Computed values

We ran ωB97M-V/C-PCM//B3LYP-D4 on the aqueous cleavage of the Si-N bond of Si(NH2)3-N(SiH3)2 (a cluster model of silicon nitride) by water (helped by H3PO4) (3 further explicit waters, etchant at 1 mol/L, associative path) (remark: this method missed its lab check; in ωB97M-V/SMD it lies below a neighboring minimum, so is no barrier from that side) and found that its Gibbs free energy of TS5 (H transfer) relative to the separated reactants at 25 °C is -31.8 kJ/mol.
When Si–Ge bond cleavage in SiF3-Ge(SiH3)3 (a cluster model of SiGe) by F⁻ in aqueous solution (3 additional explicit water molecules, 1 M etchant, associative mechanism) is calculated with ωB97M-V/C-PCM//B3LYP-D4 (remark: this method missed its lab check), the Gibbs free energy of TS5 (H transfer) relative to the separated reactants at 25 °C is -21.1 kJ/mol and the ΔG of the product complex vs. separated reactants (25 °C) is -110.0 kJ/mol.
When the breaking of the Si-O bond in a cluster model of SiO2, SiF3-OSiH3, on reaction with OH⁻ in the aqueous phase (6 additional explicit water molecules, 1 M etchant, associative mechanism) is calculated with ωB97M-V/SMD//B3LYP-D4 (remark: this method missed its lab check), the Gibbs free energy of the fifth transition state (Si–O bond cleavage) relative to the separated reactants at 25 °C is -38.7 kJ/mol and the ΔG of the product complex vs. separated reactants (25 °C) is -67.8 kJ/mol.
We ran r²SCAN-D4/SMD//B3LYP-D4 on the wet-etch step in which the Ge-O bond of the SiGe oxide model GeF3-OSiH3 is acid-hydrolyzed with aqueous H3O⁺ (3 additional explicit water molecules, 1 M etchant, associative mechanism) (remark: this method missed its lab check) and found that its Gibbs free energy of the fifth transition state (Ge–O bond cleavage) relative to the separated reactants at 25 °C is 36.8 kJ/mol and its ΔG of the product complex vs. separated reactants (25 °C) is -11.6 kJ/mol.
We ran r²SCAN-D4/SMD//B3LYP-D4 on the scission of the Si-N bond of Si(NHSiH3)F2-NHSiH3 (a Si3N4 model cluster) by H2F3⁻ in aqueous solution (3 additional explicit water molecules, 1 M etchant, associative mechanism) (remark: this method missed its lab check; no saddle was found, so a constrained structure stands in for it) and found that its Gibbs free energy of the fifth transition state (Si–N bond cleavage) relative to the separated reactants at 25 °C is -36.5 kJ/mol.